DFT results

Calculations on an interstitial N atom (N_{i}) in clausthalite (PbSe) with DD-RSH-CAM (remark: a lower state may be missing; this method missed its lab check) yield a highest stable charge of 0.00 e and a lowest stable charge of -1 e.

With PBE0-D3(BJ)/SMD//B3LYP-D4, we obtain for the aqueous cleavage of the Si-O bond of SiF3-OSi(OSiH3)3 (a cluster model of SiO2) by water (helped by H3PO4) (3 further explicit waters, etchant at 1 mol/L, associative path) (remark: this method missed its lab check) a Gibbs energy barrier at 25 °C (largest rise from the reactants or any minimum reached first) of 34.2 kJ/mol and a log10 of the Eyring rate per bond in s⁻¹ (25 °C, 1 mol/L of etchant) of 6.8.

Calculations on O3 adsorbed on Ir(111) precovered with 1.9 hfac per nm² (1.61 nm² cell, hfac: hexafluoroacetylacetonate) with RPBE//rev-vdW-DF2 (remark: the same calculation in rev-vdW-DF2 missed its lab check on clean surfaces; the layer rearranges into a higher form than its reference, and a lower one may exist; an adsorbed state may be short-lived; it may split as it lands; the clean surface was searched harder than the layer; the clean surface's cell may differ in width) yield a change in adsorption energy from the clean surface (positive if weaker) of 0.67 eV.

With r2SCAN-D4/SMD//B3LYP-D4, we obtain for aqueous-phase scission of the germanium–silicon bond in Ge(SiH3)(OH)F-SiH3 (a molecular model for SiGe) by HF (1 M etchant, 3 more waters treated explicitly, associative channel) (remark: this method missed its lab check; the change with temperature is unreliable; ωB97M-V's barriers for Ge and SiGe are far above those from measured etch rates) a log10 of the Eyring rate per bond in s⁻¹ (80 °C, 1 mol/L of etchant) of -11.0.

With TASK, we obtain for substitutional Si on an Hf site with added H near the amorphous HfO2/amorphous InGaZnO4 interface (in the amorphous HfO2, 2.6 Å away from interface 1) (remark: one site in one model; shallow levels aren't counted; includes a wider rearrangement of the stack; its depth differs with its charge) a stable charge with the Fermi level at the VBM of amorphous InGaZnO4 of 3 e and a stable charge with the Fermi level at the CBM of amorphous InGaZnO4 of 1 e.

With TASK, we obtain for near-interface H interstitial in GeO2/Ge(001) (depth of 0.3 Å in amorphous GeO2 from interface 2, 1 O neighbor(s) in charge state +1, 1 Ge neighbor(s) in charge state -1) (remark: one site in one model; one charge is only metastable; its rebonding leaves an atom further out short of a bond; the same calculation in HSE06 missed its lab check) a transition level above valence band of Ge (+1/0) of 1.27 eV and a transition level above valence band of Ge (+1/-1) of 0.82 eV.

Calculations on the F-Ga pair (F_{i}–Ga_{Si}) in 4H-SiC (4H polytype, charge -1, spin 1/2, on the hexagonal site of Si, about C1 symmetry, nucleus: F with 2 Si at 1.79 to 1.97 Å and 1 Ga at 1.95 Å, part of the defect, 2.25 Å from the atom with the most spin) with DD-PBE0 on HSE06 geometries (remark: this charge is never the stable one) yield an isotropic ¹⁹F hyperfine coupling a of 173 MHz, an axial ¹⁹F hyperfine coupling b (A∥ = a + 2b) of 109 MHz and a net spin on the atom (in its Voronoi cell) of 0.057 electrons.

With DFT (PBEsol), we obtain for the band of the Al-O stretch of OH bonded to Al and In (mixed with the symmetric Al-C stretch of CH3 bonded to Al; 2 modes per cell) at the reacting site after the step O-H* + AlMe3 → O-AlMe2* + CH4 on amorphous InGaZnO4 with 6.9 OH per nm² (1.2 nm² cell) (remark: not checked against measurements; one small patch, and a learned potential made the glass; the product may have lower forms; rough, from few k-points) an infrared intensity (per cell, summed over both in-plane directions) of 150 km/mol.

Calculations on reacted atomic O (turned into H2NO (with NH2 from the slab, on Si)) on NH2-functionalized α-cristobalite SiO2(101) (4.9 groups/nm²) (areal coverage of 0.61 per square nanometer) with r2SCAN on r2SCAN+rVV10 geometries (remark: one of several forms of this termination; the surface is metastable, as it has a lower form; other products may be lower) yield a shift of the vacuum level by the adsorbate (relative to the adsorbate-free surface) of 0.11 eV.

With DFT (PBEsol), we obtain for the 8-formula-unit CaTiO3 perovskite supercell with 4 Nd substituted for Ca and 4 Al for Ti (one SQS realization, zero-stress geometry, s.g. P1, a ≤ b ≤ c in pseudocubic notation) (remark: not checked against measurements; the perovskite cell's tilts and polarity may come from its cation order; includes local shifts around the defects) a mean polar displacement of Ti along a of 0.004 Å, a mean polar displacement of Ti along b of 0.025 Å and a mean polar displacement of Ti along c of 0.009 Å.

With r2SCAN+rVV10//rev-vdW-DF2, we obtain for the reaction RhCl(CO)2* + Si* → Rh(CO)2* + SiCl* on the Rh(100) surface (remark: this method puts whole depositions too far uphill) a reaction energy (each species adsorbed separately) of -0.21 eV.

With RPBE, we obtain for chlorine diffusion along the Σ5 (210)[001] symmetric tilt grain boundary in fcc gold (remark: the same calculation in r2SCAN missed its lab check) an energy of the substitutional Cl above the most stable state of Cl there of 0.04 eV, an energy of the pair of substitutional Cl and a vacancy on Au sites above the most stable state of Cl there of 0.00 eV and an energy of the Cl interstitial or interstitialcy above the most stable state of Cl there of 0.26 eV.